With PBEsol, we obtain for AgCd2AlO4 in I-42m (remark: without LO-TO splitting) a top zone-centre optical mode of 691 cm⁻¹.